[HSE06] AlZnLa3S7 (space group P63, #173), point defect Lu_La, on 1 of 12 sublattice sites (remark: doubtful: the cell isn't fully relaxed): calculated width of the largest electronic gap close to EF = 3.382 eV, calculated highest occupied to lowest unoccupied eigenvalue gap = 3.382 eV
[HSE06+D3(BJ)] Pt5Se6Te4 (space group P-3m1, #164), point defect Ga_Pt (next to 3 Se and 3 Te), on 1 of 20 sublattice sites (remark: doubtful: it includes the strain energy of another functional's geometry): energy of substitution = -0.19 eV
[BLYP] Ir2CaB2, (010)-oriented film, film thickness ~9 Å: vacuum work function = 3.72 eV
[PBEsol] Sn2Ni3CuSb (space group Cm, #8): ΘD (elastic) = 300.8 K
[r2SCAN] Pt4Rh5CuRu10 (space group Cm, #8), middle pair (remark: doubtful): pairwise interaction energy ΔE_int (positive = repulsive) = -0.017 eV
[HSE06] (010)-oriented InTi3N surface (space group C2/m, #12), thickness t = 6.2 Å: calculated energy band gap = 0.00 eV
[r2SCAN] Cu7Pt4Rh (space group P-3m1, #164): E_form = -0.10 eV per atom
[r2SCAN] FeCo2Si (space group Fm-3m, #225), point defect Pd_Si, on 1 of 8 sublattice sites: total magnetic moment per cell = 44.11 μ_B, largest single-site spin moment (m_max) = 3.015 μ_B
[PBEsol] (100)-oriented SnSrS2 surface (space group Pmn21, #31), thickness t = 6.2 Å: specific surface energy = 0.80 J/m^2
[r2SCAN] Pd3Cu7 (space group P-1), Ag substituting for Pd (next to 12 Cu), 1 in 9: average DOS within approximately ±0.4 eV of the Fermi level = 0.314 states/eV per atom
[PET-OMAD-S (machine-learned potential)] Hg2Cd2SSe3 (space group Pm, #6), neutral point defect V_Se (site 3 of 3), vs. pure elements, 32 atoms/cell: energy of formation = 1.84 eV
[TASK] Sb2SSe2 (space group R3m, #160), nanosheet, 2L (remark: doubtful): CBM depth below vacuum = 4.94 eV
[HSE06] Y2Cu3GaGe4 (space group P-4m2), neutral Ge-on-Cu antisite (4-fold site), 30-atom cell, from the pure elements (remark: doubtful: it includes the strain energy of another functional's geometry): energy of formation = 2.40 eV
[PET-OMAD-S (machine-learned potential)] Hg2GeTe4 (space group C2, #5): volume = 31.6 Å³ per atom
[r2SCAN] AlCo3Sc2 (space group R-3m, #166), point defect Si_Al, on 1 of 4 sublattice sites: energy of substitution = -1.11 eV
[mTASK] GaAl3PAs2Sb (space group P1, #1): conduction-band effective mass = 0.31 m_0